- zinc-blende GaAs (F-43m), Cl on As's site, charge 0: DFT-r2SCAN (remark: such values missed their lab check; one k-point can split like atoms by about 0.3 eV) initial-state E_B(defective) − E_B(pristine) for As 3d, averaged over 4 atoms 3.5 Å from the defect center 0.05 eV, initial-state E_B(defective) − E_B(pristine) for As 3d, averaged over 2 atoms 3.8 Å from the defect center -0.05 eV, initial-state E_B(defective) − E_B(pristine) for As 3d, averaged over 2 atoms 4.1 Å from the defect center 0.15 eV, initial-state E_B(defective) − E_B(pristine) for As 3d, averaged over 2 atoms 4.8 Å from the defect center -0.11 eV
- reactant complex of the gas-phase reaction Hf(MeCp)2(CH3)2 + Si(OH)2(OSiH3)2 → Hf(OSi(OH)(OSiH3)2)(MeCp)(CH3)2 + MeCpH, singlet; second reactant: a molecular model of a geminal silanol; surface modeled: silica; MeCpH: 1-methylcyclopentadiene: ωB97M-V//ωB97X-D3(BJ) (remark: not checked against measurements) ΔH_298 with respect to the isolated reactants -32.5 kJ/mol
- diamond cubic Si (Fd-3m), B on Si's site next to S on Si's site, charge 0, C3v symmetry, local vibrational mode: the only one, 2-fold degenerate: DFT-r2SCAN Δω_harm (¹¹B→¹⁰B at defect B) 27.3 cm^-1
- bare (111) face of copper, tetrakis(tert-butoxo)hafnium adsorbed on a full inhibitor layer of acetylacetone (enol) (bound by Hacac → C5H7O2* + ½ H2; 2.7 per nm²), less one molecule per cell,, 1.48 nm² slab cell, gas phase at 10 Pa: transition-state theory on r2SCAN+rVV10 (remark: not checked against measurements; the inhibitors move aside, over an unknown barrier; with estimated vibrations) common logarithm of the fraction of sites occupied by the intact molecule at equilibrium at 250 °C, disregarding reactions -7.7